Ta16Zn7AgO48 (space group Cm, no. 8)
functional: r2SCANh
remark: the magnetic order is undecided
maximum local moment m_max: 0.52 Bohr magnetons
saturation magnetic polarisation Js: 0.01 T

Co3FeNbTe4 (space group Cm)
functional: DFT (r2SCAN)
maximum local moment m_max: 2.84 Bohr magnetons
saturation magnetic polarisation Js: 0.00 T
magnitude of the spin polarization at the Fermi level: 0.00 %
lowest energy among non-FM spin configurations, referenced to FM: -56 meV per magnetic atom

Co7Fe3 (space group R-3m, no. 166)
functional: DFT (r2SCAN)
maximum local moment m_max: 3.00 Bohr magnetons
saturation magnetic polarisation Js: 2.28 T
magnitude of the spin polarization at the Fermi level: 68 %
lowest energy among non-FM spin configurations, referenced to FM: 104 meV per magnetic atom
measured: Co7Fe3 (Im-3m): saturation magnetisation 1.933 T (298 K)

MnInN2 (space group I-42d)
functional: DFT (r2SCAN)
maximum local moment m_max: 3.32 Bohr magnetons
saturation magnetic polarisation Js: 0.85 T
magnitude of the spin polarization at the Fermi level: 100 %
lowest energy among non-FM spin configurations, referenced to FM: 36 meV per magnetic atom

IrCuBa2O6 (space group I4/m, no. 87)
functional: r2SCAN+U
maximum local moment m_max: 1.10 Bohr magnetons
saturation magnetic polarisation Js: 0.00 T
lowest energy among non-FM spin configurations, referenced to FM: -14 meV per magnetic atom

NiCoFe2As8 (space group P-1, no. 2)
functional: DFT (r2SCAN)
maximum local moment m_max: 1.17 Bohr magnetons
saturation magnetic polarisation Js: 0.02 T
magnitude of the spin polarization at the Fermi level: 20 %
lowest energy among non-FM spin configurations, referenced to FM: -16 meV per magnetic atom

Ta3Ti2CoO12 (space group Cmm2, no. 35)
functional: DFT (r2SCAN)
maximum local moment m_max: 2.50 Bohr magnetons
lowest energy among non-FM spin configurations, referenced to FM: -2.5 meV per magnetic atom

MnLi2Te2 (space group R3m, no. 160)
functional: DFT (r2SCAN)
maximum local moment m_max: 4.33 Bohr magnetons
saturation magnetic polarisation Js: 0.00 T
lowest energy among non-FM spin configurations, referenced to FM: -37.3 meV per magnetic atom

Ruddlesden–Popper Ru3Sr4O10 (space group Cmce, no. 64)
functional: DFT (r2SCAN)
remark: the magnetic order is undecided
maximum local moment m_max: 1.19 Bohr magnetons
saturation magnetic polarisation Js: 0.32 T
magnitude of the spin polarization at the Fermi level: 100 %
lowest energy among non-FM spin configurations, referenced to FM: 1 meV per magnetic atom

HfNb3S6 (space group P6322)
functional: DFT (r2SCAN)
maximum local moment m_max: 0.27 Bohr magnetons
saturation magnetic polarisation Js: 0.06 T
magnitude of the spin polarization at the Fermi level: 71 %

NbFeSi2 (space group Pbam)
functional: DFT (r2SCAN)
maximum local moment m_max: 1.41 Bohr magnetons
saturation magnetic polarisation Js: 0.00 T
magnitude of the spin polarization at the Fermi level: 0.00 %
lowest energy among non-FM spin configurations, referenced to FM: -13 meV per magnetic atom

Co2Ni7O10 (space group P-1, no. 2)
functional: r2SCAN+U
maximum local moment m_max: 1.66 Bohr magnetons
saturation magnetic polarisation Js: 0.00 T
lowest energy among non-FM spin configurations, referenced to FM: -71 meV per magnetic atom

Co3HfMgCaNaSi3 (space group P4/nmm, no. 129)
functional: r2SCAN+rVV10
remark: the magnetic order is undecided
maximum local moment m_max: 0.19 Bohr magnetons
saturation magnetic polarisation Js: 0.01 T
magnitude of the spin polarization at the Fermi level: 0.00 %
lowest energy among non-FM spin configurations, referenced to FM: 0.0 meV per magnetic atom

Mo8Pb7KO32 (space group P-4, no. 81)
functional: hybrid DFT (HSE06)
maximum local moment m_max: 0.08 Bohr magnetons
saturation magnetic polarisation Js: 0.02 T

TcCaSiO5 (space group C2/c, no. 15)
functional: DFT (r2SCAN)
maximum local moment m_max: 1.49 Bohr magnetons
saturation magnetic polarisation Js: 0.00 T
lowest energy among non-FM spin configurations, referenced to FM: -172 meV per magnetic atom

BeNiCoSi (space group F-43m, no. 216)
functional: DFT (r2SCAN)
maximum local moment m_max: 0.98 Bohr magnetons
saturation magnetic polarisation Js: 0.37 T
magnitude of the spin polarization at the Fermi level: 44 %
lowest energy among non-FM spin configurations, referenced to FM: 67 meV per magnetic atom